DFT results

The band of the rock of CH3 bonded to Si (the 2nd highest in wavenumber of 3 such; one mode per cell) at the reacting site before the step O-H* + HfCl4 → O-HfCl3* + HCl on α-cristobalite SiO2(101) with 2.4 OSiMe3 and 2.4 OH per nm² (1.6 nm² cell) was studied in PBEsol (remark: not checked against measurements; one of several forms of this termination; less sure, as it couples to atoms that were held), where its infrared band strength per cell for out-of-plane polarisation equals 0.2 km/mol.
The band of the bend of GeH bonded to three Ge (10 modes per cell) at the reacting site before the step Ge-H* + Hf(NMe2)4 → Ge-Hf(NMe2)3* + HNMe2 on Ge(111), with one H on each top Ge atom (1.2 nm² cell) was studied in rev-vdW-DF2 (remark: not checked against measurements), where its infrared band strength per cell for out-of-plane polarisation equals 0.0 km/mol.
The band of the antisymmetric Hf-O stretch of O bonded to two Hf (one mode per cell) at the reacting site after the step O-H* + Hf(OMe)4 → O-Hf(OMe)3* + MeOH on hydroxylated monoclinic HfO2(-111), with 2.3 terminal OH and 2.3 bridging OH per nm² (1.3 nm² cell) was studied in rev-vdW-DF2 (remark: not checked against measurements; the product may have lower forms), where its infrared band strength per cell for out-of-plane polarisation equals 90 km/mol.
The band of the rock of NH2 bonded to Si (3 modes per cell) at the reacting site before the step N-H* + Mo(NtBu)2(NMe2)2 → N-Mo(NtBu)2(NMe2)* + HNMe2 on β-Si3N4(0001) covered with NH2 (6.0 nm⁻²) and NH (6.0 nm⁻²) (1.5 nm² cell) was studied in PBEsol (remark: not checked against measurements; rough, from few k-points), where its I_IR per cell (in-plane, x + y) equals 370 km/mol.